At the r2SCAN+rVV10 level, HfO2 in space group Pca2₁ (No. 29) ((001) layer strained biaxially by -1%, no domain walls, long axis as 1 and polarization direction as 3, fluorite taken as the nonpolar reference) (remark: not checked against measurements) shows an elastic stiffness constant C44 of 102 GPa, an elastic stiffness constant C55 of 107 GPa and an elastic stiffness constant C66 of 153 GPa. According to LDA, Ce-substituted polar orthorhombic HfO2 (12.5% of cation sites) with plane-by-plane dopant filling of adjacent cation planes normal to the Pca2_1 c axis (unstressed Hf28Ce4O64 supercell, single-domain, long axis labelled 1, positive 3 along the polarization relative to the fluorite parent phase) (remark: not checked against measurements) has an elastic stiffness constant C44 of 90 GPa, an elastic stiffness constant C55 of 86 GPa and an elastic stiffness constant C66 of 127 GPa.